DFT results

compound	system	method	remark	result
α-cristobalite SiO₂(101) slab with single (Q3) silanols at a coverage of 4.9 nm⁻²	Cl atom (in Cl3Hf; bonded to Hf; accepting an H bond from O; one of 3 alike) of the adsorbed product of the step O-H* + HfCl4 → O-HfCl3* + HCl, θ = 0.61 nm⁻²	r²SCAN+rVV10	the product may have lower forms	Cl-Hf bond distance 2.38 angstrom; d(H···A) of the H-bond accepted from O 2.27 angstrom; perpendicular height above the outermost heavy atom of the adsorbate-free substrate 1.5 angstrom
amorphous HfO2 with 6.7 OH per nm²	Cl atom (bonded to Hf of the surface) of reacted Si(nPr)Cl3 (split into C3H7Cl2Si (on O) and Cl (on Hf)), coverage 0.84 per nm²	r²SCAN+rVV10	one small patch, and a learned potential made the glass; other products may be lower	adsorbate–surface Cl–Hf bond length 2.52 angstrom; perpendicular height above the outermost heavy atom of the adsorbate-free substrate 0.8 angstrom
bare (0001) β-Si₃N₄	Cl atom (bonded to Hf, and to Si of the surface; one of 3 alike) of intact adsorbed HfCl4, θ = 0.67 nm⁻²	r²SCAN+rVV10	the surface is metastable, as it has a lower form; partly dissociated, with a bond stretched by over 18%	Cl-Hf bond distance 2.74 angstrom; adsorbate–surface Cl–Si bond length 2.08 angstrom; perpendicular height above the outermost heavy atom of the adsorbate-free substrate 1.5 angstrom